DFT results

| compound | space group | functional | magnetic moment [μB per atom] |
|---|---|---|---|
| Li8Ti4O11 | P1 | r2SCAN+U | 0.00 |
| TiV2Cu | P4mm | DFT-r2SCAN | 0.00 |
| NaPuSn2Cl8 | P-1 | r2SCAN+U | 0.42 |
| Rb2PuBr4F2 | P-1 | r2SCAN+U | 0.44 |
| Sr3MnTiO7 | I4mm | r2SCAN+U | 0.00 |
| SrAgFe2Cl8 | C2/m | r2SCAN+U+rVV10 | 0.00 |
| SrFe3(P2O7)2 | P21/c | r2SCAN+U | 0.00 |
| HfNi4Pt | F-43m | DFT-r2SCAN | 0.21 |
| Ca2Fe22O33 | P1 | r2SCAN+U | 0.49 |
| Hf2V3W | R-3m | DFT-r2SCAN | 0.05 |
| Sc3Ga | Immm | DFT-r2SCAN | 0.00 |
| NpPtPH | P3m1 | DFT-r2SCAN | 0.96 |
| K2NaMnF6 | I4/mmm | r2SCAN+U | 0.40 |
| Ra4YMn3O12 | R-3m | r2SCAN+U | 0.40 |
| La3AlCrSe7 | P1 | r2SCAN+rVV10 | 0.00 |
| Fe2NiAuN | P4/mmm | DFT-r2SCAN | 0.00 |